Computed values

When WMoS3Te in Pm, #6 is calculated with PET-OMat-S+D3(BJ) (machine-learned potential), the lowest zone-centre optic mode frequency (negative when imaginary) is 19.83 cm⁻¹.
When WPt5Cu4 in P4/mmm, #123 is calculated with EAM (force field), the lowest zone-centre optic mode frequency (negative when imaginary) is 37.24 cm⁻¹.
We ran PBEsol on Zr3CoNi2Al3 in P-62m, #189 and found that its lowest zone-centre optic mode frequency (negative when imaginary) is 135.9 cm⁻¹.
When V5Mo4Rh in P4/mmm, #123 is calculated with PBEsol, the lowest zone-centre optic mode frequency (negative when imaginary) is 52.73 cm⁻¹.
When CaAlSiN3 in P21, #4 is calculated with PBEsol, the lowest zone-centre optic mode frequency (negative when imaginary) is 178.0 cm⁻¹.
We ran PBEsol on ZrTi4Ir in C2/m, #12 and found that its lowest zone-centre optic mode frequency (negative when imaginary) is 123.3 cm⁻¹.
We ran MEAM (force field) on MoPt5 in P-62m, #189 and found that its lowest zone-centre optic mode frequency (negative when imaginary) is 73.60 cm⁻¹.
When CoTeBr in C2/m is calculated with rVV10, the lowest zone-centre optic mode frequency (negative when imaginary) is 83.93 cm⁻¹.
When MgLaAg2 in P63/mmc, #194 is calculated with PBEsol, the lowest zone-centre optic mode frequency (negative when imaginary) is 52.97 cm⁻¹.
We ran SevenNet-0 (machine-learned potential) on ordered Na0.5Li0.5O in P63/mmc, #194 and found that its lowest zone-centre optic mode frequency (negative when imaginary) is 93.45 cm⁻¹.
We ran PBEsol on Ca3Pt2In3 in P-62m, #189 and found that its lowest zone-centre optic mode frequency (negative when imaginary) is 50.71 cm⁻¹.
When Ni8P in I4/mmm, #139 is calculated with r2SCAN (remark: doubtful), the lowest zone-centre optic mode frequency (negative when imaginary) is 149.9 cm⁻¹.
When AgCu2 in P3112 is calculated with EAM (force field), the lowest zone-centre optic mode frequency (negative when imaginary) is 69.49 cm⁻¹.
We ran PET-OMAD-S (machine-learned potential) on Pb4CdSTe4 in R-3m, #166 and found that its lowest zone-centre optic mode frequency (negative when imaginary) is 30.80 cm⁻¹.
We ran PBEsol on CoZnSn in Ama2, #40 and found that its lowest zone-centre optic mode frequency (negative when imaginary) is 89.86 cm⁻¹.
When Pt7Ni4 in P-1, #2 is calculated with r2SCAN (remark: doubtful), the lowest zone-centre optic mode frequency (negative when imaginary) is 67.07 cm⁻¹.
We ran PBEsol on ZrTi2Nb2N5 in I4mm, #107 and found that its lowest zone-centre optic mode frequency (negative when imaginary) is 98.42 cm⁻¹.
We ran Stillinger-Weber (force field) on Cd4ZnSe2Te3 in R3m, #160 and found that its lowest zone-centre optic mode frequency (negative when imaginary) is 33.59 cm⁻¹.
When FrAsSe3 in P21, #4 is calculated with PET-MAD-S 1.6 (machine-learned potential), the lowest zone-centre optic mode frequency (negative when imaginary) is 31.66 cm⁻¹.
We ran PBEsol on Cd4HgS4Te in Cm, #8 and found that its lowest zone-centre optic mode frequency (negative when imaginary) is 21.65 cm⁻¹.
We ran PBEsol on Zr3Ni2Si4 in C2/m, #12 and found that its lowest zone-centre optic mode frequency (negative when imaginary) is 106.1 cm⁻¹.
We ran PBEsol on Fe2CoNi2 in R-3m, #166 and found that its lowest zone-centre optic mode frequency (negative when imaginary) is 77.52 cm⁻¹.
When Y2Cu2O5 in C2/m, #12 is calculated with MACE-MPA-0 (machine-learned potential), the lowest zone-centre optic mode frequency (negative when imaginary) is 82.32 cm⁻¹.
We ran PBEsol on GaAlSe3 in R3c, #161 and found that its lowest zone-centre optic mode frequency (negative when imaginary) is 81.48 cm⁻¹.